r2SCAN+rVV10 with HSE06 band edges run on monolayer SnS on As(0001) (remark: this method failed a lab check: a barrier's change between two contacts, against spectra) finished: Φ_Bn = 1.19 eV, Φ_Bp = 0.948 eV
r2SCAN with HSE06 band edges run on largely disordered CrHf on amorphous ZrO2 (remark: a learned potential made the glass; doubtful) finished: Φ_Bp = 4.257 eV
r²SCAN run on film of BaSi on Si(100), with Sc segregation finished: specific interfacial energy = 0.23 J m-2
r2SCAN+rVV10 run on FeP2(101) (Pnnm)/Cs2Se3(010) (Cmc21) finished: work of separation W_sep = 0.75 J m-2, closest atomic contact across the interface = 2.48 angstrom, interface dipole = 2.98 eV
r2SCAN with HSE06 band edges run on film of ScAg on 3C-SiC(100) (remark: this method failed its lab check) finished: Φ_Bn = 0.03 eV, Φ_Bp = 2.19 eV
r2SCAN+rVV10 run on Pnma TiSi(210) on Fm-3m HfC(100) finished: work of separation W_sep = 1.95 J m-2, closest atomic contact across the interface = 1.92 angstrom, work function difference (TiSi minus HfC) = 0.28 eV
HSE06 + SOC run on In0.5Al0.5As/Al0.9375Ga0.0625As0.625Sb0.375 on InP(110) finished: electron barrier from In0.5Al0.5As into Al0.9375Ga0.0625As0.625Sb0.375 = 0.392 eV, hole barrier from In0.5Al0.5As into Al0.9375Ga0.0625As0.625Sb0.375 = -0.236 eV, calculated energy gap of In0.5Al0.5As = 1.420 eV, calculated energy gap of Al0.9375Ga0.0625As0.625Sb0.375 = 1.575 eV
r2SCAN+rVV10 run on Zr2N2S(0001) (P63/mmc)/SrHBr(001) (P4/nmm) finished: work of separation W_sep = 0.27 J m-2, closest atomic contact across the interface = 3.30 angstrom, interface dipole = 0.29 eV
r2SCAN+rVV10 with HSE06 band edges run on Pnma Sr3SiO(010) on Pna21 CdP2(010) finished: hole barrier from Sr3SiO into CdP2 = 0.69 eV, electron barrier from CdP2 into Sr3SiO = -0.74 eV
r2SCAN+rVV10 with HSE06 band edges run on GeTe(110) (Fm-3m)/Ba3SiO5(112) (I4/mcm) heterostructure finished: hole barrier from GeTe into Ba3SiO5 = 0.79 eV, electron barrier from Ba3SiO5 into GeTe = -3.87 eV
r2SCAN with HSE06 band edges run on a-ZrO2–largely disordered TiZr interface (remark: a learned potential made the glass; doubtful) finished: Φ_Bp = 4.279 eV
r2SCAN with hybrid band edges run on amorphous In0.6Al0.4O1.5 on GaN (remark: a learned potential made the glass; this method failed a lab check: barrier for electrons) finished: conduction band offset (In0.6Al0.4O1.5 relative to GaN) = -0.474 eV
r²SCAN run on largely disordered HfPb on amorphous Al2O3 with 4.5 O/nm² between them (remark: a learned potential made the glass; this method failed its lab check) finished: effective work function = 3.882 eV
r2SCAN+rVV10 with HSE06 band edges run on HgCdTe2(112) (P-4m2) [zincblende (110)] covered by Nb3Ge(110) (Pm-3n) (remark: this method failed a lab check: a barrier's change between two metals on one substrate) finished: Φ_Bn = -0.29 eV, Φ_Bp = 0.72 eV
r2SCAN+rVV10 run on monolayer SnSe2 on Cu(100) (remark: the sheet didn't stay whole) finished: unrelaxed work of separation W_sep = 2.117 J m-2, sheet-to-surface distance = 1.96 angstrom, contact work function = 4.650 eV, VL shift on addition of the two-dimensional layer = 0.438 eV
HSE06 + SOC run on InAs/GaSb heterojunction, coherently strained to (001)-oriented AlSb finished: electron barrier from InAs into GaSb = 0.812 eV, hole barrier from InAs into GaSb = -0.521 eV, calculated energy gap of InAs = 0.175 eV, calculated energy gap of GaSb = 0.466 eV [observed: the interface of GaSb with InAs: conduction band offset = 0.88 eV (in size), valence band offset = 0.51 eV (in size, (100) face, InAs grown on GaSb at about 500 C, optical)]